First-principles data

Hf2Te3S3, sheet, +1% biaxial strain in its plane | GGA-PBE | work function Φ 4.83 eV
GaAs, 2D sheet | GGA-PBE (remark: doubtful) | work function Φ 5.24 eV
VSn₂S₆, 2D sheet, biaxial in-plane strain ε = +2% | LDA | work function Φ 6.19 eV
MoTe₂, 2D sheet | MS2 | work function Φ 4.64 eV
TaWS2Se2, sheet, +1% biaxial strain in its plane | GGA-PBE (remark: doubtful) | work function Φ 5.71 eV
ScNbSe₆, 2D sheet | GGA-PBEsol (remark: doubtful) | work function Φ 5.42 eV
NbS₂, 2D sheet, biaxial in-plane strain ε = +3% | r²SCAN | work function Φ 6.29 eV
PdNb₂S₃Se₃, 2D sheet, biaxial in-plane strain ε = +4.8% | GGA-PBEsol (remark: doubtful) | work function Φ 5.54 eV
GaSb, 2D sheet | HSE (remark: doubtful: this k-mesh is coarse for a metal) | work function Φ 5.30 eV
VSn₂PtS₈, 2D sheet, biaxial in-plane strain ε = +1.6% | GGA-PBE | work function Φ 5.99 eV
In2GaSe4, sheet, +3% biaxial strain in its plane | RPBE (remark: doubtful) | work function Φ 3.98 eV
WVSSe₃, 2D sheet | GGA-PBE (remark: doubtful) | work function Φ 5.22 eV